Relaxed structures from a DFT study of these cases, among others:
- the reaction Zr(C2H5)3* + F* + C2H6(g) → Zr(C2H5)4* + HF(g) at a top Zr atom (originally bonded to 6 F) on β-ZrF4(-111)
- the reaction Zr(C2H5)4* → Zr vacancy + Zr(C2H5)4(g) at a top Zr atom (originally bonded to 6 F) on β-ZrF4(-111)
- the reaction Zr* + 4 F* → Zr vacancy + ZrF4(g) at a top Zr atom (originally bonded to 6 F) on β-ZrF4(-111)
- the reaction Zr* + 4 F* + 4 C2H6(g) → Zr vacancy + Zr(C2H5)4(g) + 4 HF(g) at a top Zr atom (originally bonded to 6 F) on β-ZrF4(-111)
- the etch reaction ZrF4(s) + 4 C2H6(g) → Zr(C2H5)4(g) + 4 HF(g) of bulk ZrF4 (C2/c)
- the reaction Zr(C2H5)3* + F* + Zn(C2H5)2(g) → Zr(C2H5)4* + ZnF(C2H5)(g) at a top Zr atom (originally bonded to 6 F) on β-ZrF4(-111)
- the reaction Zr* + 4 F* + 4 Zn(C2H5)2(g) → Zr vacancy + Zr(C2H5)4(g) + 4 ZnF(C2H5)(g) at a top Zr atom (originally bonded to 6 F) on β-ZrF4(-111)
- a top Zr atom (originally bonded to 6 F) carrying 3 C2H5 (the surface has 3 F fewer) on β-ZrF4(-111)

They can include metastable forms and reference structures, such as a clean host or a free molecule. Learned potentials proposed many of the starting structures, and made any amorphous part.

A slab (C8F104H20Zr27), relaxed in r2SCAN+rVV10 with the first 40 atoms held:
159
Lattice="12.5928 0 0 -5.6259 14.2797 0 0 0 30" pbc="T T F"
F 6.562 5.092 6
F 6.148 13.282 6.018
F -0.37 8.184 6.238
F 1.135 10.67 6.421
F 6.27 8.835 6.526
F -0.159 4.394 6.559
F 0.443 13.901 6.705
F 3.51 0.959 6.776
F 0.489 1.557 6.794
F 4.364 11.042 6.801
F -3.847 11.376 6.829
F 8.179 2.036 6.931
F 2.119 6.652 6.933
F -2.265 6.295 7.135
F 5.268 2.695 7.272
Zr 12.093 0.12 7.498
Zr 0.02 9.569 7.461
F -1.667 10.677 7.642
F 10.385 1.208 7.726
Zr 5.885 4.556 7.659
F 4.163 5.598 7.713
Zr 5.387 9.849 7.846
Zr 4.942 0.502 7.925
Zr -1.109 5.087 8.024
F 9.955 3.728 8.215
F 3.912 8.376 8.154
F -2.123 13.208 8.306
F -4.617 13.315 8.34
F 6.993 10.913 8.529
F 7.528 3.866 8.616
F 1.436 8.527 8.563
Zr -3.421 11.593 8.655
F 5.202 13.104 8.728
Zr 8.681 2.07 8.759
F 0.542 6.084 8.799
Zr 2.582 6.747 8.757
F -1.248 8.412 8.835
F 6.688 1.378 8.873
F 6.454 6.139 8.859
F 0.396 10.797 9.154
F -0.223 3.585 9.291
F 6.276 8.58 9.323
F 4.732 3.98 9.435
F -3.425 9.617 9.393
F 0.099 13.357 9.374
F 8.841 0.105 9.482
F -0.327 0.843 9.522
F 4.431 10.827 9.551
F 4.134 1.528 9.686
F 2.49 4.836 9.778
F -1.949 6.084 9.775
F 1.782 2.148 9.888
F 4.338 6.801 10.058
F 8.307 7.268 10.085
F 10.342 2.237 10.229
F -1.746 11.553 10.167
F 2.2 12.13 10.18
Zr -2.428 8.03 10.396
Zr 4.126 12.689 10.37
F -4.244 12.098 10.628
Zr 6.283 7.093 10.696
Zr 3.361 3.152 10.774
F 1.89 7.307 10.816
Zr 0.181 11.923 10.812
Zr -0.182 2.317 10.887
F 7.822 2.532 10.925
F 6.011 12.917 11.108
F -0.502 7.862 11.166
F 6.825 5.133 11.294
F 0.859 9.923 11.394
F 5.362 3.109 11.484
F -0.887 4.201 11.642
F 5.674 8.983 11.587
F -2.514 9.409 11.813
F -0.272 13.755 11.753
F 0.576 0.59 11.866
F 1.383 3.247 11.876
F 3.697 14.048 11.894
F 4.112 11.364 11.999
F -2.656 6.82 12.092
F 3.163 8.997 12.229
F 3.501 1.728 12.329
F 9.178 4.245 12.262
F 3.417 4.682 12.316
F -2.931 13.646 12.338
F 5.105 6.695 12.354
F 7.478 7.408 12.397
Zr 1.079 8.217 12.477
F -0.913 11.357 12.488
F 1.523 12.063 12.513
Zr -4.931 12.862 12.495
F 11.127 1.864 12.597
Zr 7.044 3.419 12.576
F 6.379 11.187 13.017
Zr -1.841 5.2 13.118
F -3.723 11.225 13.067
F -0.166 6.375 13.157
Zr 4.822 9.763 13.249
F 6.089 1.673 13.288
F 2.257 6.791 13.432
Zr 4.34 0.114 13.467
F -0.713 8.849 13.549
F 5.793 13.676 13.468
F 8.505 2.177 13.568
F 5.395 4.239 13.731
Zr 9.897 0.656 13.753
F 7.647 5.104 13.885
Zr 4.089 5.866 13.947
F 1.572 9.637 13.961
Zr -2.086 10.406 13.963
F 9.134 8.729 14.111
F 6.478 8.901 14.213
F 4.138 8.104 14.309
F -1.951 12.645 14.321
F -4.544 13.317 14.344
F 2.995 13.44 14.322
F 0.416 13.458 14.365
F 11.011 3.906 14.472
Zr 7.784 7.182 14.482
F 3.625 10.895 14.463
F 9.707 6.285 14.56
Zr 1.619 11.735 14.568
H 0.065 1.656 14.665
F 5.845 6.453 14.911
F 3.965 1.118 15.009
F -0.22 10.968 14.954
H 1.687 1.464 15.29
H 5.545 12.22 15.369
F 3.278 5.2 15.504
F 10.236 1.011 15.563
C 0.631 1.541 15.599
F -2.629 10.471 15.759
H 7.018 11.356 15.801
H 0.792 3.698 16.021
C 6.232 12.022 16.201
F 7.898 7.45 16.33
F 1.957 11.923 16.403
C 0.462 2.767 16.498
H -2.499 13.031 16.677
Zr -5.166 13.886 16.745
H -0.58 2.908 16.794
H 5.048 10.377 17.084
H 1.047 2.672 17.418
C 5.499 11.34 17.358
C -3.158 13.313 17.506
H 4.692 11.967 17.745
H -2.702 14.195 17.979
H -3.754 11.281 18.054
H 9.892 0.084 18.229
H 10.557 1.706 18.163
H 6.173 11.135 18.194
C -3.283 12.159 18.507
C 12.03 0.173 18.644
C 10.618 0.755 18.696
H -2.312 11.825 18.889
H 0.149 0.851 19.144
H 6.445 13.516 19.225
H -3.884 12.44 19.376
H 10.273 0.936 19.719

A slab (C8F104H20Zr27), relaxed in r2SCAN+rVV10 with the first 40 atoms held:
159
Lattice="12.5928 0 0 -5.6259 14.2797 0 0 0 30" pbc="T T F"
F 6.562 5.092 6
F 6.148 13.282 6.018
F -0.37 8.184 6.238
F 1.135 10.67 6.421
F 6.27 8.835 6.526
F -0.159 4.394 6.559
F 0.443 13.901 6.705
F 3.51 0.959 6.776
F 0.489 1.557 6.794
F 4.364 11.042 6.801
F -3.847 11.376 6.829
F 8.179 2.036 6.931
F 2.119 6.652 6.933
F -2.265 6.295 7.135
F 5.268 2.695 7.272
Zr 12.093 0.12 7.498
Zr 0.02 9.569 7.461
F -1.667 10.677 7.642
F 10.385 1.208 7.726
Zr 5.885 4.556 7.659
F 4.163 5.598 7.713
Zr 5.387 9.849 7.846
Zr 4.942 0.502 7.925
Zr -1.109 5.087 8.024
F 9.955 3.728 8.215
F 3.912 8.376 8.154
F -2.123 13.208 8.306
F -4.617 13.315 8.34
F 6.993 10.913 8.529
F 7.528 3.866 8.616
F 1.436 8.527 8.563
Zr -3.421 11.593 8.655
F 5.202 13.104 8.728
Zr 8.681 2.07 8.759
F 0.542 6.084 8.799
Zr 2.582 6.747 8.757
F -1.248 8.412 8.835
F 6.688 1.378 8.873
F 6.454 6.139 8.859
F 0.396 10.797 9.154
F 6.225 8.559 9.348
F -3.417 9.623 9.387
F 0.082 13.377 9.374
F 8.839 0.1 9.475
F -0.1 1.032 9.471
F 3.862 1.64 9.539
F -0.354 3.667 9.484
F 4.909 4.077 9.486
F 4.428 10.847 9.548
F 2.573 4.782 9.68
F -1.962 6.061 9.783
F 4.317 6.777 10.07
F 8.286 7.297 10.109
F 10.318 2.104 10.241
F -1.742 11.572 10.178
F 2.191 12.147 10.183
Zr -2.431 8.015 10.404
Zr 4.12 12.694 10.388
F -4.248 12.146 10.611
Zr 6.241 7.059 10.748
F 7.92 2.426 10.839
Zr 3.6 3.262 10.799
F 1.88 7.319 10.778
Zr 0.184 11.921 10.82
Zr -0.416 2.293 11.013
F 1.581 2.8 11.004
F 5.992 13.046 11.12
F -0.519 7.765 11.223
F 6.936 5.107 11.279
F 5.561 2.935 11.36
F 0.8 9.925 11.399
F 5.621 8.955 11.585
F -0.253 13.771 11.742
F -2.45 9.428 11.768
F 0.488 0.666 11.944
F 3.65 14.038 11.938
F -0.682 4.076 12.049
F 4.132 11.388 11.989
F 9.301 4.092 12.067
F 9.841 6.794 12.114
F 3.554 4.63 12.219
F 3.119 9.049 12.227
F 3.6 1.794 12.299
F -2.912 13.731 12.324
F 5.089 6.585 12.407
F 7.445 7.478 12.407
Zr 7.191 3.378 12.504
Zr 1.093 8.201 12.494
F -0.894 11.427 12.52
F 1.543 12.053 12.532
Zr -4.921 12.886 12.52
F 11.005 1.825 12.69
F 6.401 11.237 13.004
F -3.674 11.288 13.038
Zr 4.828 9.758 13.246
F 6.139 1.624 13.281
Zr -2.033 5.221 13.268
F -0.33 6.298 13.306
F 2.222 6.813 13.357
Zr 4.373 0.149 13.468
F 8.518 2.174 13.621
F 5.715 4.251 13.551
F -0.694 8.899 13.557
F 5.724 13.628 13.559
F 8.132 5.237 13.793
Zr 9.836 0.576 13.856
F -3.422 8.881 14.022
F 1.589 9.653 14.002
Zr -2.049 10.483 13.994
Zr 4.144 5.779 14.236
F 6.541 9.035 14.218
F 4.219 8.172 14.285
F -1.957 12.7 14.347
F -4.543 13.433 14.29
F 0.405 13.44 14.381
F 2.925 13.424 14.426
F 2.745 4.334 14.549
Zr 7.919 7.325 14.464
F 3.681 10.949 14.466
F 10.565 3.876 14.6
Zr 1.617 11.696 14.588
F 9.909 6.564 14.713
F 6.085 6.536 14.756
F 3.878 1.202 14.952
F -0.226 10.981 15.017
H 0.292 3.503 15.198
F 10.266 0.985 15.63
H 5.901 4.327 15.779
F 3.033 6.491 15.76
F -2.636 10.521 15.777
H 1.111 2.302 16.178
C 0.632 3.298 16.221
C 4.942 4.67 16.169
F 7.944 7.641 16.317
H 4.484 3.699 16.445
F 1.973 11.851 16.426
Zr 2.375 4.569 16.745
H 11.303 2.545 16.97
H 0.441 6.398 17.127
C -0.535 3.296 17.209
H -1.038 4.266 17.228
H 5.812 6.387 17.178
C 5.189 5.523 17.412
H 3.501 1.368 17.615
H 2.414 7.9 17.755
H 4.275 5.938 17.858
C 1.204 6.093 17.865
H 4.914 2.293 18.099
H -0.199 3.096 18.23
H 5.685 4.955 18.203
C 3.882 2.056 18.374
C 3.028 3.316 18.469
C 1.856 7.321 18.495
H 0.663 5.506 18.621
H 2.009 3.051 18.804
H 1.126 7.996 18.951
H 3.415 3.995 19.242
H 3.925 1.504 19.318
H 2.559 7.038 19.283

A slab (C8F104H20Zr27), relaxed in r2SCAN+rVV10 with the first 40 atoms held:
159
Lattice="12.5928 0 0 -5.6259 14.2797 0 0 0 30" pbc="T T F"
F 6.562 5.092 6
F 6.148 13.282 6.018
F -0.37 8.184 6.238
F 1.135 10.67 6.421
F 6.27 8.835 6.526
F -0.159 4.394 6.559
F 0.443 13.901 6.705
F 3.51 0.959 6.776
F 0.489 1.557 6.794
F 4.364 11.042 6.801
F -3.847 11.376 6.829
F 8.179 2.036 6.931
F 2.119 6.652 6.933
F -2.265 6.295 7.135
F 5.268 2.695 7.272
Zr 12.093 0.12 7.498
Zr 0.02 9.569 7.461
F -1.667 10.677 7.642
F 10.385 1.208 7.726
Zr 5.885 4.556 7.659
F 4.163 5.598 7.713
Zr 5.387 9.849 7.846
Zr 4.942 0.502 7.925
Zr -1.109 5.087 8.024
F 9.955 3.728 8.215
F 3.912 8.376 8.154
F -2.123 13.208 8.306
F -4.617 13.315 8.34
F 6.993 10.913 8.529
F 7.528 3.866 8.616
F 1.436 8.527 8.563
Zr -3.421 11.593 8.655
F 5.202 13.104 8.728
Zr 8.681 2.07 8.759
F 0.542 6.084 8.799
Zr 2.582 6.747 8.757
F -1.248 8.412 8.835
F 6.688 1.378 8.873
F 6.454 6.139 8.859
F 0.396 10.797 9.154
F -0.225 3.564 9.268
F 4.728 3.993 9.425
F 6.243 8.603 9.368
F -3.409 9.628 9.426
F 0.092 13.36 9.388
F 8.84 0.098 9.489
F -0.317 0.828 9.523
F 4.402 10.823 9.535
F 4.121 1.537 9.662
F 2.469 4.828 9.738
F -1.967 6.068 9.759
F 1.771 2.14 9.892
F 4.339 6.788 10.084
F 8.312 7.279 10.056
F 10.342 2.219 10.222
F -1.77 11.535 10.191
F 2.175 12.13 10.233
Zr -2.418 7.989 10.379
Zr 4.12 12.669 10.373
F -4.247 12.167 10.624
Zr 3.343 3.179 10.734
Zr 6.295 7.091 10.726
F 1.89 7.286 10.803
Zr 0.135 11.94 10.83
Zr -0.203 2.306 10.881
F 7.851 2.513 10.897
F -0.493 7.857 11.134
F 6.002 12.996 11.107
F 6.873 5.067 11.238
F 5.347 3.078 11.451
F 0.678 9.963 11.46
F -0.943 4.181 11.573
F 5.698 8.845 11.713
F -0.412 13.752 11.761
F 0.566 0.603 11.903
F 1.329 3.273 11.859
F -2.555 9.365 11.851
F 3.657 14.011 11.912
F 4.177 11.375 11.998
F -2.57 6.799 12.079
F 3.429 1.784 12.289
F 9.178 4.237 12.305
F 3.379 4.681 12.275
F 2.955 9.038 12.308
F 5.205 6.515 12.376
F 7.602 7.22 12.391
Zr 7.043 3.41 12.532
Zr 1.095 8.206 12.472
F 1.419 12.102 12.527
Zr -4.942 12.867 12.481
F -2.987 13.693 12.503
F 11.099 1.829 12.608
F -1.046 11.425 12.592
F 6.522 11.147 12.827
F -3.622 11.263 12.954
Zr -1.796 5.158 13.116
F -0.131 6.321 13.106
F 6.153 1.599 13.168
Zr 4.875 9.857 13.411
Zr 4.358 0.329 13.493
F 2.233 6.759 13.459
F -0.802 8.711 13.547
F 5.79 13.636 13.515
F 8.505 2.163 13.57
F 5.356 4.169 13.683
Zr 9.847 0.607 13.757
Zr -2.166 10.214 13.844
F 7.596 4.966 13.938
Zr 4.063 5.832 13.935
F 6.603 8.658 14.133
F 1.318 9.614 14.067
F 4.183 8.016 14.23
F 9.184 8.635 14.254
F 3.277 10.952 14.284
H 1.657 1.414 14.359
F 0.324 13.474 14.37
F 2.896 13.481 14.391
F -1.347 3.92 14.476
F 9.681 6.168 14.529
Zr 7.718 7.02 14.506
F -4.651 12.967 14.48
Zr 1.417 11.711 14.569
F -2.096 13.288 14.739
F 4.206 1.607 14.877
F 5.805 6.32 15.007
F -0.536 10.973 14.963
H 0.088 1.409 15.151
C 1.145 1.632 15.303
H 6.649 10.636 15.414
C 5.557 10.668 15.382
H 5.253 11.721 15.404
F 10.324 1.052 15.521
H 1.229 2.712 15.454
F 3.251 5.092 15.465
F -3.064 10.93 15.488
F 7.955 7.284 16.356
F 1.705 11.865 16.423
C 1.704 0.823 16.466
H 3.864 9.849 16.501
Zr -3.628 12.922 16.491
H 5.334 8.878 16.598
C 4.955 9.902 16.556
H 2.695 1.201 16.762
H 5.583 13.019 17.226
H -0.905 13.233 17.242
H 1.061 0.94 17.357
H 5.192 10.374 17.514
H -1.076 10.729 17.48
H 7.284 11.129 17.739
C -1.783 12.772 17.707
C 7.471 12.19 17.961
C 6.151 12.943 18.157
C -1.451 11.388 18.265
H -2.076 13.45 18.531
H 6.323 13.965 18.502
H -2.327 10.899 18.704
H -4.552 12.181 18.906
H 5.496 12.464 18.892
H -0.683 11.424 19.044

A slab (C8F104H20Zr27), relaxed in r2SCAN+rVV10 with the first 40 atoms held:
159
Lattice="12.5928 0 0 -5.6259 14.2797 0 0 0 30" pbc="T T F"
F 6.562 5.092 6
F 6.148 13.282 6.018
F -0.37 8.184 6.238
F 1.135 10.67 6.421
F 6.27 8.835 6.526
F -0.159 4.394 6.559
F 0.443 13.901 6.705
F 3.51 0.959 6.776
F 0.489 1.557 6.794
F 4.364 11.042 6.801
F -3.847 11.376 6.829
F 8.179 2.036 6.931
F 2.119 6.652 6.933
F -2.265 6.295 7.135
F 5.268 2.695 7.272
Zr 12.093 0.12 7.498
Zr 0.02 9.569 7.461
F -1.667 10.677 7.642
F 10.385 1.208 7.726
Zr 5.885 4.556 7.659
F 4.163 5.598 7.713
Zr 5.387 9.849 7.846
Zr 4.942 0.502 7.925
Zr -1.109 5.087 8.024
F 9.955 3.728 8.215
F 3.912 8.376 8.154
F -2.123 13.208 8.306
F -4.617 13.315 8.34
F 6.993 10.913 8.529
F 7.528 3.866 8.616
F 1.436 8.527 8.563
Zr -3.421 11.593 8.655
F 5.202 13.104 8.728
Zr 8.681 2.07 8.759
F 0.542 6.084 8.799
Zr 2.582 6.747 8.757
F -1.248 8.412 8.835
F 6.688 1.378 8.873
F 6.454 6.139 8.859
F 0.396 10.797 9.154
F 6.257 8.589 9.336
F -3.4 9.618 9.414
F 0.058 13.408 9.427
F 8.821 0.102 9.459
F -0.068 1.016 9.469
F 3.863 1.604 9.53
F -0.374 3.684 9.516
F 4.989 3.994 9.537
F 4.407 10.847 9.528
F 2.642 4.766 9.673
F -1.947 6.067 9.779
F 4.34 6.803 10.102
F 8.301 7.282 10.144
F 10.336 2.081 10.197
F -1.762 11.556 10.182
F 2.16 12.166 10.192
Zr -2.4 7.998 10.433
Zr 4.089 12.697 10.372
F -4.297 12.097 10.606
Zr 6.248 7.146 10.743
F 7.976 2.601 10.796
Zr 3.645 3.179 10.808
F 1.909 7.285 10.765
Zr 0.154 11.919 10.846
F 1.596 2.782 10.938
Zr -0.411 2.263 11.004
F -0.454 7.966 11.11
F 5.958 13.043 11.148
F 6.797 5.165 11.196
F 0.933 9.967 11.401
F 5.611 2.826 11.525
F 5.736 9 11.626
F -2.543 9.373 11.847
F -0.449 13.679 11.814
F 4.097 11.394 11.944
F 3.579 14.019 11.923
F 0.449 0.665 11.989
F -0.57 4.01 12.135
F 9.212 4.339 12.129
F 3.565 4.656 12.165
F -2.46 6.766 12.174
F 3.214 9.024 12.163
F 3.495 1.749 12.268
F -3.034 13.64 12.325
F 7.504 7.337 12.413
Zr 7.302 3.636 12.452
F 5.088 6.686 12.506
Zr 1.138 8.214 12.452
F -0.901 11.273 12.514
Zr -4.968 12.838 12.531
F 10.893 1.787 12.587
F 1.485 12.132 12.558
F 0.048 6.436 13.003
F -3.781 11.182 13.061
F 6.324 11.256 13.11
F 2.485 6.916 13.326
Zr 4.773 9.814 13.258
F 8.198 2.061 13.45
Zr -1.682 5.25 13.443
F 5.583 4.198 13.537
F -0.687 8.812 13.546
Zr 4.19 0.058 13.59
F 5.588 13.66 13.603
F 5.61 1.391 13.749
Zr 9.715 0.618 13.83
F 7.738 5.172 13.888
F 1.621 9.65 13.942
Zr -2.111 10.354 13.977
Zr 4.062 5.643 14.084
F 9.107 8.709 14.088
F 6.52 8.917 14.186
F 10.252 3.628 14.281
F 2.31 4.541 14.269
F -4.657 13.361 14.317
F 3.626 11.133 14.381
F -2.075 12.476 14.357
Zr 7.741 7.238 14.514
F 4.116 8.559 14.545
F 0.229 13.293 14.531
F 2.762 13.545 14.475
Zr 1.54 11.69 14.603
F 9.719 6.364 14.696
H 0.245 4.183 14.817
F 3.151 0.943 14.915
F 5.814 6.474 14.937
F -0.251 10.832 15.013
C -0.299 4.998 15.319
H 0.27 5.941 15.333
F 10.193 1.153 15.572
H 5.397 4.214 15.695
F 3.178 6.483 15.701
F -2.619 10.297 15.794
H 4.127 3.086 15.975
C 4.377 4.147 16.072
Zr 2.025 4.737 16.4
F 7.856 7.446 16.383
F 1.945 11.774 16.442
H 11.033 3.69 16.469
C -0.979 4.599 16.617
H 1.002 2.468 16.792
H -1.646 5.392 16.961
H 2.645 2.101 17.232
H 2.327 8.2 17.307
C 1.834 2.8 17.455
H -0.307 4.395 17.466
C 4.438 4.628 17.522
H 5.08 5.504 17.607
H 0.398 6.63 17.656
C 1.424 6.313 17.881
H 3.485 4.971 17.996
H 4.781 3.85 18.207
C 2.279 7.54 18.175
H 3.31 7.281 18.426
H 1.331 5.679 18.784
C 1.414 2.676 18.918
H 1.881 8.126 19.009
H 1.134 1.652 19.18
H 0.563 3.314 19.169
H 2.235 2.964 19.581
